compound & case & theory & remark & Fermi contact coupling of 14N at the atom carrying the most spin, charge state +5 [MHz] \\
\hline
N on O's site with added H near the interface of amorphous Al2O3 on amorphous InGaZnO4 & 6.6 Å into the amorphous InGaZnO4 from interface 2 & HSE06 & one site in one model; the passivant doesn't stay bonded at the defect; this method missed its lab check & 15.8 \\